DFT results

* clean Ru(0001), reaction Ru(dmbd)(CO)3 → Ru(dmbd)(CO)2* + CO* (Ru(dmbd)(CO)3 = tricarbonyl(2,3-dimethylbutadiene)ruthenium) at a full inhibitor layer of pyridine (bound by pyridine → pyridine*; 2.5 per nm²), less one molecule per cell,, 1.57 nm² supercell, gas pressure 10 Pa: transition-state theory on optB88-vdW//r2SCAN+rVV10 (remark: not checked against measurements; an unconfirmed saddle; with estimated vibrations) log10(net TOF / s⁻¹) at 150 °C, without competing reactions 4.2, log10(net TOF / s⁻¹) at 250 °C, without competing reactions 4.1, log10(net TOF / s⁻¹) at 350 °C, without competing reactions 3.8
* amorphous Al2O3 with 7.2 OH per nm², reaction C2H5S* + H2 → EtSH + H* at a full inhibitor layer of ethanethiol (bound by EtSH + OH* → C2H5S* + H2O; 4.5 per nm²), 1.11 nm² cell, gas at 10 Pa: transition-state theory on rev-vdW-DF2//r2SCAN+rVV10 (remark: r2SCAN+rVV10 missed its lab check on layers' densities and losses; an approximate top, which may be no true saddle; one patch of a glass that a learned potential made; the slab has a lower form) log10(net TOF / s⁻¹) at 150 °C, without competing reactions -15.2, log10(net TOF / s⁻¹) at 250 °C, without competing reactions -11.8, log10(net TOF / s⁻¹) at 350 °C, without competing reactions -9.6, log10(net TOF / s⁻¹) at 450 °C, without competing reactions -8.0
* amorphous Si3N4 with 4.3 NH2 and 4.3 NH per nm², carrying the product of N-H* + Mo(NMe2)4 → N-Mo(NMe2)3* + HNMe2, reaction Mo(NMe2)3* + H2 → MoH(NMe2)2* + HNMe2, 1.16 nm² supercell, gas pressure 10 Pa: transition-state theory on rev-vdW-DF2//r2SCAN+rVV10 (remark: not checked against measurements; a structure isn't fully relaxed; its edge-sharing tetrahedra may be unusually reactive; one patch of a glass that a learned potential made; the reference surface relaxed to a lower form; the slab has a lower form) log10(net TOF / s⁻¹) at 150 °C, without competing reactions -9.9, log10(net TOF / s⁻¹) at 250 °C, without competing reactions -7.5, log10(net TOF / s⁻¹) at 350 °C, without competing reactions -6.0, log10(net TOF / s⁻¹) at 450 °C, without competing reactions -4.8
* clean W(110), reaction MoCl5 → MoCl4* + Cl* at a full inhibitor layer of diethyl sulfide (bound by Et2S → C2H5S* + C2H5*; 2.7 per nm²), less one molecule per cell,, 1.48 nm² supercell, gas pressure 10 Pa: transition-state theory on r2SCAN+rVV10 (remark: not checked against measurements; no saddle was found; the inhibitors move aside, over an unknown barrier; the product can fall back, so it assumes a further step that takes 1 s; the products lie above the transition state; with estimated vibrations) log10(net TOF / s⁻¹) at 250 °C, without competing reactions -4.1, log10(net TOF / s⁻¹) at 400 °C, without competing reactions -3.2, log10(net TOF / s⁻¹) at 550 °C, without competing reactions -2.6